Simulation summary

* the reactant complex of the gas-phase ligand exchange Ir(Me-amd)(CO)2 + Al(CH3)3 → Ir(CH3)(CO)2 + Al(Me-amd)(CH3)2, singlet; Me-amd: N,N'-dimethylacetamidinate: ωB97X-D3(BJ) Ir-N distance (bond that the reaction breaks) 2.08 Å, Ir-N Mayer bond order (bond that the reaction breaks) 0.92, Al-C distance (bond that the reaction breaks) 1.98 Å, Al-C Mayer bond order (bond that the reaction breaks) 1.05, Ir-C distance (bond that the reaction forms) 3.64 Å, Ir-C Mayer bond order (bond that the reaction forms) 0.00